Task: estimate the DFT-r2SCAN result for ilmenite-type MgGeO3 (space group R-3).
Answer: mass density 4.96 g/cm³ and energy of cohesion 5.16 eV per atom
In the lab, it shows a density of 4.97 g/cm³ (ilmenite).

Q: What does HSE06+D3 give for Pb5S2Br6 (space group C2/m)?
A: The cell volume per atom is 30.1 A^3/atom.